Computed values

r2SCAN meta-GGA run on Zr2GeSeS4(101) slab [P2_1/m] finished: surface energy = 0.1 J/m2
r2SCAN meta-GGA run on AlAg2Zr3(110) slab [P4/mmm] finished: surface energy = 1.6 J/m2
r2SCAN+D4 run on Nb2S [P63/mmc], (11-20) surface (remark: perhaps lowered by a distortion) finished: surface energy = 1.8 J/m2
r2SCAN+rVV10 run on AlBe6Cd8LiTe16(100) slab [P-4] finished: surface energy = 0.5 J/m2
r2SCAN meta-GGA run on CuTbSeS(110) slab [P2_1/c] finished: surface energy = 0.6 J/m2
r2SCAN meta-GGA run on K2CaS2O8(11-20) slab [R-3m] finished: surface energy = 0.4 J/m2
r2SCAN meta-GGA run on Al2Ac(112) slab [I4_1/amd] finished: surface energy = 0.9 J/m2
r2SCAN meta-GGA run on Hf4Ir2Pd2Sn2SbAs [C2], (20-1) surface (remark: may be polar) finished: surface energy = 1.9 J/m2
r2SCAN+U run on B-type Nd2O3 [C2/m], (20-1) surface finished: surface energy = 0.8 J/m2
r2SCAN meta-GGA run on Zn16Ca7GeSb16(20-1) slab [C2/m] finished: surface energy = 0.5 J/m2
r2SCAN meta-GGA run on Co6FeMn5(131) slab [Cmmm] finished: surface energy = 2.4 J/m2
r2SCAN meta-GGA run on Th2O2S(10-12) slab [P-3m1] finished: surface energy = 1.0 J/m2
r2SCAN+rVV10 run on ordered IrTe1.5Se1.5(010) slab [Pmn2_1] finished: surface energy = 0.9 J/m2
r2SCAN meta-GGA run on BaTi8NbGa26AlO5 [I4mm], (001) surface finished: surface energy = 0.5 J/m2
r2SCAN+rVV10 run on In3W4Se11 [P-3], (0001) surface finished: surface energy = 0.2 J/m2
r2SCAN meta-GGA run on LaAlO3 (LAO) [Imma], (130)-oriented surface finished: surface energy = 1.6 J/m2